| Crystal | Symmetry | System | Functional | Result |
|---|---|---|---|---|
| Sr3InO | Pm-3m | -2% isotropic strain within the (001) plane | PBEsol | ρλ product along [001] 30.35 10⁻¹⁶ Ω m²; average in-plane normal stress (+ tensile, − compressive) -1.126 GPa |
| Zn2SbTe | P-6m2 | - | PBEsol | ρλ product along [001] 33.01 10⁻¹⁶ Ω m² |
| Hf3Ru2Ir | P4/mmm | - | r2SCAN | ρλ product along [001] 21.45 10⁻¹⁶ Ω m² |
| W2ZnSi3 | P4mm | - | r2SCAN | ρλ product along [001] 16.26 10⁻¹⁶ Ω m² |
| SrCu2Al3 | P6/mmm | in the unit cell of SrAg2Al3 | r2SCAN | ρλ product along [001] 15.50 10⁻¹⁶ Ω m² |
| Ag2ZnGa2 | P-3m1 | - | r2SCAN | ρλ product along [001] 13.12 10⁻¹⁶ Ω m² |
| Hf3Pd2Zn | P4mm | - | r2SCAN | ρλ product along [001] 25.97 10⁻¹⁶ Ω m² |
| LaIr2Al2B | P4/mmm | - | r2SCAN | ρλ product along [001] 21.22 10⁻¹⁶ Ω m² |
| LaCuAl3 | I4mm | in the unit cell of LaAuAl3 | SOGGA | ρλ product along [001] 25.14 10⁻¹⁶ Ω m² |
| YAu3P | P4mm | - | r2SCAN | ρλ product along [001] 17.15 10⁻¹⁶ Ω m² |
| CaLaPd2As2 | P-3m1 | - | PBEsol | ρλ product along [001] 492.7 10⁻¹⁶ Ω m²; ν_VRH 0.318; longitudinal wave velocity of the polycrystalline aggregate 4.351 km s⁻¹; polycrystalline shear wave velocity 2.249 km s⁻¹; Debye temperature from elastic wave velocities 270.9 K |
| V4CN | P-3m1 | - | r2SCAN | ρλ product along [001] 9.825 10⁻¹⁶ Ω m² |
| CaRu2SiP | I4mm | on the lattice of SrRu2SiP | PBEsol | ρλ product along [001] 12.58 10⁻¹⁶ Ω m² |
| Ti3Zn2Si | P4/mmm | - | PBEsol | ρλ product along [001] 30.39 10⁻¹⁶ Ω m² |
| Sc2Pt3Al | R-3m | - | PBEsol | ρλ product along [001] 7.060 10⁻¹⁶ Ω m² |
| SrLaCu2P2 | P-3m1 | on the lattice of SrLaPt2P2 | PBEsol | ρλ product along [001] 171.9 10⁻¹⁶ Ω m² |
| ZrVB4 | P6/mmm | in the unit cell of TaVB4 | PBEsol | ρλ product along [001] 10.81 10⁻¹⁶ Ω m² |
| Sc4MgAg | P4/mmm | - | r2SCAN | ρλ product along [001] 21.64 10⁻¹⁶ Ω m² |
| In3P2As | P-3m1 | +0.5% uniaxial strain along [0001] | r2SCAN | ρλ product along [001] 12.51 10⁻¹⁶ Ω m²; total energy per atom referenced to zero strain 0.196 meV per atom; σ (uniaxial, tension positive) 0.457 GPa |
| VAgAl2 | P4/mmm | - | r2SCAN | ρλ product along [001] 21.85 10⁻¹⁶ Ω m² |
| NaLaYAg | P4mm | - | r2SCAN | ρλ product along [001] 26.91 10⁻¹⁶ Ω m² |
| ZrIr2Ga | P4/mmm | - | r2SCAN | ρλ product along [001] 6.821 10⁻¹⁶ Ω m² |
| MgSn | P-6m2 | on the lattice of InSn | PBEsol | ρλ product along [001] 6.998 10⁻¹⁶ Ω m² |
| Ca2Zn3La | P4/mmm | - | r2SCAN | ρλ product along [001] 21.38 10⁻¹⁶ Ω m² |
| ScSbSe | P4/nmm | - | r2SCAN | ρλ product along [001] 167.3 10⁻¹⁶ Ω m² |
| TiVGe | P4/nmm | - | r2SCAN | ρλ product along [001] 19.58 10⁻¹⁶ Ω m² |
| Ti2In2N | R-3m | - | r2SCAN | ρλ product along [001] 19.47 10⁻¹⁶ Ω m² |
| PtCd5 | P-62m | - | PBEsol | ρλ product along [001] 10.39 10⁻¹⁶ Ω m² |
| CuGaGe | P4/nmm | - | PBEsol | ρλ product along [001] 9.928 10⁻¹⁶ Ω m² |
| SrNb2Si2C | P4/mmm | - | r2SCAN | ρλ product along [001] 48.16 10⁻¹⁶ Ω m² |
| Nb2Au | I4/mcm | - | r2SCAN | ρλ product along [001] 11.63 10⁻¹⁶ Ω m² |
| Ca2LaSc | P4mm | - | r2SCAN | ρλ product along [001] 46.09 10⁻¹⁶ Ω m² |